First-principles data

crystal	symmetry	theory	lowest optical phonon at the zone centre (negative if imaginary) [cm⁻¹]	mean electronic relative permittivity	long-wavelength refractive index (mean over directions)	birefringence (extraordinary less ordinary index)
MgZn2S3	P3m1, No. 156	DFT (PBEsol)	55.48	5.373	2.318	-0.036